DFT results

crystal; case; theory; number of hydrogen bonds accepted from the outer waters
[TaO(C6H8N3O2)(OH)2] dissolved in water; "octahedral, singlet, ligand bound by 1 amine N, 1 carboxyl O and 1 ring N, protonated at ring N; ligand, in any protonation state: L-histidinate"; B3LYP-D4/C-PCM with 12 explicit outer waters; 5
aqueous species MoO2(C7H4O3)(OH)(H2O)⁻; "octahedral, singlet, ligand bound by 1 carboxyl O and 1 phenolic O; ligand, in any protonation state: salicylate"; B3LYP-D4/C-PCM with 12 explicit outer waters; 5